Calculated properties

With r²SCAN+rVV10, we obtain for AlTeS3 [P21/c] a B0 of 22 GPa.
With r2SCAN, we obtain for V12RhGe3 [Pmmm] a L* value of 83, a redness (a*) of 0.00, a color parameter b* of 4 and a CIELAB chroma of 4.
Calculations on Li3DySb2 [P-3m1] with r2SCAN yield a dysprosium 5d occupation number per atom of 2.0, an antimony 5s occupation number per atom of 1.6, an occupied Sb 5s band centre relative to EF of -9.51 eV, an antimony 5p occupation number per atom of 4.4 and an occupied Sb 5p band centre relative to EF of -2.64 eV.
Calculations on SrPtN [P4/mmm] with r2SCAN yield an E_form of -0.80 eV atom⁻¹.